First-principles data

r²SCAN predicts that a Ge vacancy near the SiO2/strained Si0.75Ge0.25(001) interface (in-plane lattice parameter of Si) (2.1 Å into the Si0.75Ge0.25 from interface 1, at a site bonded to 1 Ge + 3 Si) (remark: one site in one model; a metastable level in HSE06; a lower state of another sort isn't counted; the same calculation in HSE06 missed its lab check) has a transition level above valence band of Si0.75Ge0.25 (-1/-2) of 0.57 eV.